## Ca4Zn3In (I4/mmm)
DFT (PBEsol) results
lowest optical phonon at the zone centre (negative if imaginary): 50.60 cm⁻¹

## CoTaZrSi<sub>2</sub> (I-4m2, tetragonal), (100) surface, 5.7 Å film
PET-OMat-S (machine-learned potential) results
surface energy: 1.86 J/m2

## InPt<sub>2</sub>ScSr (I-4m2, tetragonal), Hg dopant on an In site (HgIn), 1 in 5
HSE06 hybrid DFT results
substitution energy: 0.58 eV

## Al<sub>2</sub>Pd<sub>9</sub>Ti (P4/mmm, tetragonal), Li dopant on a Pd site (LiPd) (site 3 of 4), 1 in 36
r2SCAN meta-GGA results
lattice constant a: 3.902 Å
lattice constant c: 11.46 Å
mean distance from the doped site to its 12 nearest neighbours: 2.721 Å
change in volume per atom: -0.349 %

## Ge2Si3C5 (Imm2), neutral C-on-Ge antisite (next to 2 C), 50-atom cell, from the pure elements
DFT (PBEsol) results
defect formation energy: 0.29 eV

## CuScY (P4/nmm, tetragonal)
r2SCAN meta-GGA results
density of states within about 0.4 eV of the Fermi level: 1.076 states/eV per atom

## InAlS2 (Pnma), Pb substituting for In, 25% Pb
r2SCAN+rVV10 results
lattice constant a: 7.848 Å
lattice constant b: 3.654 Å
lattice constant c: 12.96 Å
mean distance from the doped site to its 2 nearest neighbours: 3.017 Å
change in volume per atom: -2.171 %

## HfGeN<sub>2</sub>O (Cm, monoclinic), S dopant on a N site (SN) (next to 2 Ge and 1 Hf), 1 in 14
HSE06 hybrid DFT results
theoretical widest gap near the Fermi level: 2.794 eV
theoretical gap between filled and empty levels: 0.000 eV

## Sn<sub>4</sub>SeS<sub>3</sub>C<sub>4</sub>N<sub>4</sub>F<sub>4</sub> (Pm, monoclinic)
optPBE-vdW results
energy of formation: -0.72 eV/atom

## Pd<sub>14</sub>CrTe (P4/mmm, tetragonal), neutral antisite Cr on the Pd sublattice (CrPd) (site 2 of 5), 32-atom cell, from the pure elements
DFT (PBEsol) results
defect formation energy: -0.02 eV

## Cu<sub>4</sub>NiCo (P3m1, trigonal), (11-20) surface, 3.7 Å film
DFT (PBEsol) results
remark: doubtful: the result may have an error that comes from the set-up or the analysis
largest spin moment on one atom: 1.925 μB

## orthorhombic silver aluminium oxide, (100) surface, 5.3 Å film
r2SCAN+D3(BJ)-ATM results
electron affinity: 3.70 eV

## Ga<sub>2</sub>Ag<sub>3</sub>Ca (P6/mmm, hexagonal), Si dopant on a Ga site (SiGa), 1 in 12
r2SCAN+D4 results
substitution energy: 0.58 eV

## InScO (R-3m, rhombohedral), (10-11) surface, 11.8 Å film
r2SCAN meta-GGA results
surface energy: 0.82 J/m2

## GST-124 (R3m, rhombohedral), Mn dopant on a Sb site (MnSb) (site 2 of 2), 1 in 8
rVV10 results
remark: doubtful: the moment doesn't fit the electron count, so bands are partly filled on this k-mesh
theoretical widest gap near the Fermi level: 0.248 eV
theoretical gap between filled and empty levels: 0.000 eV

## Sn<sub>2</sub>InAg (P4/mmm, tetragonal)
mBEEF results
density of states within about 0.4 eV of the Fermi level: 0.391 states/eV per atom